Computed values

glassy ZnSnO3, one H2 molecule, site of lowest insertion energy in one supercell, nearest atom of the unperturbed glass 2.32 Å from its center, tightest contact H–O 2.23 Å
functional: r²SCAN+rVV10
remark: not checked against measurements; a learned potential made the glass; for the intact gas, which may also react with the glass
incorporation energy E_inc (free-gas reference, negative means bound): 0.26 eV
change in zero-point energy on dissolution: 0.15 eV

hydroxylated monoclinic HfO2(-111) with terminal and bridging OH densities of 2.3 and 2.3 nm⁻² respectively, band of the Hf-O stretch of O bonded to three Hf and Si (one mode per cell) at the reacting site after the step O-H* + SiCl4 → O-SiCl3* + HCl, cell area 1.3 nm²
functional: rev-vdW-DF2
remark: not checked against measurements; the product may have lower forms; less sure, as it couples to atoms that were held
infrared intensity per cell for polarization perpendicular to the surface: 0.1 km/mol